According to r²SCAN, Ag2Y3Zn [P4/mmm] has an unscreened intraband plasma energy of 4.04 eV, a minimum Drude plasma frequency over polarization directions of 3.89 eV, a lowest plasmon energy ħω_pl of 11.72 eV, a negative of the ratio of the real to the imaginary part of the permittivity at 633 nm of 0.38, a solar absorptance of an opaque sample of 42 % and a visible light transmittance of a 10 nm film of 42 %.

According to r²SCAN, V6AuGe [Pm-3] has an unscreened intraband plasma energy of 1.82 eV, a lowest plasmon energy ħω_pl of 17.85 eV, a solar absorptance of an opaque sample of 39 %, a visible light transmittance of a 10 nm film of 15 % and a mean ε2 over 800–2500 nm (interband only, no Drude term) of 48.

At the r²SCAN level, ScRhIr6 [Fm-3m] shows an unscreened intraband plasma energy of 7.02 eV, a negative of the ratio of the real to the imaginary part of the permittivity at 633 nm of 0.66, a solar absorptance of an opaque sample of 23 %, a visible light transmittance of a 10 nm film of 13 % and a mean ε2 over 800–2500 nm (interband only, no Drude term) of 81.

According to r²SCAN, Ta2CoRh [P4/mmm] has an unscreened intraband plasma energy of 5.14 eV, a minimum Drude plasma frequency over polarization directions of 3.67 eV, a lowest plasmon energy ħω_pl of 9.94 eV, a negative of the ratio of the real to the imaginary part of the permittivity at 633 nm of 0.07, a solar absorptance of an opaque sample of 39 % and a visible light transmittance of a 10 nm film of 20 %.

According to r²SCAN, Sr2Pd4Sn3Si [P-4m2] has an unscreened intraband plasma energy of 4.99 eV, a minimum Drude plasma frequency over polarization directions of 3.37 eV, a lowest plasmon energy ħω_pl of 11.93 eV, a negative of the ratio of the real to the imaginary part of the permittivity at 633 nm of 1.2, a solar absorptance of an opaque sample of 31 % and a visible light transmittance of a 10 nm film of 46 %.

At the r²SCAN level, GdGe2Mn2 [I4/mmm] shows an unscreened intraband plasma energy of 2.31 eV, a lowest plasmon energy ħω_pl of 16.11 eV, a solar absorptance of an opaque sample of 53 %, a visible light transmittance of a 10 nm film of 26 % and a mean ε2 over 800–2500 nm (interband only, no Drude term) of 20.

At the r²SCAN level, Ag5Ga7 [C2/m] shows an unscreened intraband plasma energy of 5.76 eV, a minimum Drude plasma frequency over polarization directions of 4.83 eV, a lowest plasmon energy ħω_pl of 11.53 eV, a negative of the ratio of the real to the imaginary part of the permittivity at 633 nm of 0.97, a solar absorptance of an opaque sample of 21 % and a visible light transmittance of a 10 nm film of 16 %.

According to r²SCAN, Sc2Ir4GaSi3 [P-4m2] has an unscreened intraband plasma energy of 3.88 eV, a minimum Drude plasma frequency over polarization directions of 3.05 eV, a lowest plasmon energy ħω_pl of 20.42 eV, a negative of the ratio of the real to the imaginary part of the permittivity at 633 nm of 0.02, a solar absorptance of an opaque sample of 45 % and a visible light transmittance of a 10 nm film of 28 %.

According to r²SCAN, CGe2NNb4 [P-3m1] has an unscreened intraband plasma energy of 4.68 eV, a minimum Drude plasma frequency over polarization directions of 4.54 eV, a lowest plasmon energy ħω_pl of 20.64 eV, a negative of the ratio of the real to the imaginary part of the permittivity at 633 nm of 0.23, a solar absorptance of an opaque sample of 40 % and a visible light transmittance of a 10 nm film of 22 %.

At the r²SCAN level, In3IrLaMg [Pmma] shows an unscreened intraband plasma energy of 3.52 eV, a minimum Drude plasma frequency over polarization directions of 3.42 eV, a lowest plasmon energy ħω_pl of 12.53 eV, a solar absorptance of an opaque sample of 45 %, a visible light transmittance of a 10 nm film of 19 % and a width of the photon-energy range with hyperbolic dispersion of 0.00 eV.

According to r²SCAN, AgAu2RhSc4 [R-3m] has an unscreened intraband plasma energy of 5.05 eV, a minimum Drude plasma frequency over polarization directions of 4.72 eV, a lowest plasmon energy ħω_pl of 12.05 eV, a negative of the ratio of the real to the imaginary part of the permittivity at 633 nm of 0.55, a solar absorptance of an opaque sample of 40 % and a visible light transmittance of a 10 nm film of 54 %.

According to r2SCAN+rVV10, Ag2AlSe4Te [P1] has an unscreened intraband plasma energy of 1.77 eV, a minimum Drude plasma frequency over polarization directions of 1.09 eV, a lowest plasmon energy ħω_pl of 16.15 eV, a threshold photon energy ħω_ib for interband absorption of 0.34 eV, a solar absorptance of an opaque sample of 67 % and a visible light transmittance of a 10 nm film of 39 %.